DFT results

A C atom (in a molecule with no bond to the surface; bonded to 3 H and N; one of 4 alike) of intact adsorbed Zr(NEtMe)4 on α-cristobalite SiO2(101) with OSiMe3 and OH coverages of 2.4 and 2.4 nm⁻² (coverage = 0.61/nm2) was studied in PBEsol ΔSCF on r2SCAN+rVV10 geometries (remark: not checked against measurements; one of several forms of this termination), where its ΔBE C 1s vs. isolated Zr(NEtMe)4 molecule (C bonded to 3 H and N, 4-atom average) equals -0.80 eV.